GGA-PBEsol predicts that palladium nickel silicide (PdNiSi) in Amm2 has a minimum optical phonon frequency ω_min at the Γ point (imaginary modes negative) of 73.88 1/cm.
PET-OMat-S+D3(BJ) (machine-learned potential) predicts that In4NP2As in R3m has a minimum optical phonon frequency ω_min at the Γ point (imaginary modes negative) of 33.29 1/cm.
PET-OMat-S (machine-learned potential) gives the Ru-Ni-Al compound RuNiAl6 in P-6m2 a minimum optical phonon frequency ω_min at the Γ point (imaginary modes negative) of 93.82 1/cm.
MACE-MPA-0 (machine-learned potential) predicts that FeTaO4 in P21/c (remark: not the ground state) has a minimum optical phonon frequency ω_min at the Γ point (imaginary modes negative) of 67.38 1/cm.
SevenNet-0 (machine-learned potential) predicts that ordered Hf0.75Zr0.25N in Imm2 has a minimum optical phonon frequency ω_min at the Γ point (imaginary modes negative) of 103.6 1/cm.
MACE-MPA-0 (machine-learned potential) predicts that TiCrSi2 in Imm2 has a minimum optical phonon frequency ω_min at the Γ point (imaginary modes negative) of -47.96 1/cm.
PET-OMat-S (machine-learned potential) predicts that MoSiC2 in R3m has a minimum optical phonon frequency ω_min at the Γ point (imaginary modes negative) of 141.8 1/cm.
GGA-PBEsol predicts that HfTiN in Cmmm has a minimum optical phonon frequency ω_min at the Γ point (imaginary modes negative) of 59.64 1/cm.
EAM (force field) gives the Pt-Cu-Al compound PtCuAl3 in P3m1 (remark: doubtful: it relaxed to a cell whose proportions differ from the given one's by over 8%) a minimum optical phonon frequency ω_min at the Γ point (imaginary modes negative) of 61.59 1/cm.
GGA-PBEsol predicts that iridium palladium germanide (IrPdGe) in P4/nmm has a minimum optical phonon frequency ω_min at the Γ point (imaginary modes negative) of 35.70 1/cm.
GGA-PBEsol gives gadolinium yttrium nitride (GdYN2) in P4/mmm a minimum optical phonon frequency ω_min at the Γ point (imaginary modes negative) of 142.9 1/cm.
Stillinger-Weber (force field) predicts that ordered Hg0.4Zn0.6S0.8Se0.2 in R3m has a minimum optical phonon frequency ω_min at the Γ point (imaginary modes negative) of 35.51 1/cm.
PET-MAD-S 1.6+D3(BJ) (machine-learned potential) predicts that ordered Mg0.5Zn0.5Br2 in P2/m has a minimum optical phonon frequency ω_min at the Γ point (imaginary modes negative) of 70.57 1/cm.
GGA-PBEsol predicts that the Ti-Nb-Al compound Ti2NbAl3 in P-3m1 has a minimum optical phonon frequency ω_min at the Γ point (imaginary modes negative) of 93.78 1/cm.
r²SCAN gives ordered K0.4Na0.6Cl in I4/mmm a minimum optical phonon frequency ω_min at the Γ point (imaginary modes negative) of 40.33 1/cm.
PET-OMat-S (machine-learned potential) gives Pb4SnSe5 in I4/mmm a minimum optical phonon frequency ω_min at the Γ point (imaginary modes negative) of -52.23 1/cm.
rigid-ion Morse (force field) predicts that lithium zinc orthogermanate in C2/m has a minimum optical phonon frequency ω_min at the Γ point (imaginary modes negative) of 176.7 1/cm.
PET-OMAD-S+D3(BJ) (machine-learned potential) predicts that ordered GeAs0.5P0.5 in Cm has a minimum optical phonon frequency ω_min at the Γ point (imaginary modes negative) of 58.35 1/cm.
GGA-PBEsol gives Zn2HgS2Se in Imm2 a minimum optical phonon frequency ω_min at the Γ point (imaginary modes negative) of 37.92 1/cm.
Stillinger-Weber (force field) gives cadmium mercury zinc sulfide (CdHgZnS3) in Imm2 a minimum optical phonon frequency ω_min at the Γ point (imaginary modes negative) of 66.54 1/cm.
PET-OMat-S (machine-learned potential) gives indium gallium antimonide (InGa2Sb3) in I-4m2 a minimum optical phonon frequency ω_min at the Γ point (imaginary modes negative) of 41.25 1/cm.
MACE-MPA-0 (machine-learned potential) gives the Ni-Ag-Cu-Al compound NiAg2Cu2Al5 in Cm a minimum optical phonon frequency ω_min at the Γ point (imaginary modes negative) of 67.54 1/cm.
PET-OMat-S (machine-learned potential) predicts that the Fe-Pt-Pd compound Fe2PtPd in I4/mmm has a minimum optical phonon frequency ω_min at the Γ point (imaginary modes negative) of 126.0 1/cm.
PET-MAD-S 1.6+D3(BJ) (machine-learned potential) gives Ga3Se2S in Cm a minimum optical phonon frequency ω_min at the Γ point (imaginary modes negative) of 60.74 1/cm.